{"formula": "ScPt₅Ga₂", "sg": "I4/mmm, tetragonal", "xc": "PBEsol", "calculated band gap [eV]": 0.00}